First-principles data

rhombohedral cadmium manganese telluride CdMnTe2 [R3m] / SevenNet-l3i5 (machine-learned potential) (remark: not the ground state) / C44: 10.45 GPa / Poisson's ratio (Voigt–Reuss–Hill average): 0.366 / longitudinal wave velocity of the polycrystalline aggregate: 3.207 km s⁻¹ / transverse sound velocity vt of the polycrystalline aggregate: 1.474 km s⁻¹ / θD from the mean sound velocity: 152.4 K